Simulation summary

- monoclinic RbBeCl$_{3}$ in C2/m, no. 12: HSE06 lattice constant a 11.39 Å, lattice constant b 8.877 Å, lattice constant c 5.472 Å